Task: estimate the r²SCAN result for CsAgGe2Cl6 (Pa-3).
Answer: modulus of rigidity 4 GPa and modulus of elasticity 10 GPa

Q: What does r2SCAN+rVV10 give for ordered Ag3Sn1.5Ge2Si1.5P6(11-20) (No. 146) (remark: may be polar)?
A: The surface energy is 1.01 J m-2.

Task: estimate the HSE result for MoB2O6 (No. 5).
Answer: calculated Eg 5.87 eV

Task: estimate the r²SCAN result for Pb3GeS4 (No. 6).
Answer: net spin moment 0.00 μ_B/atom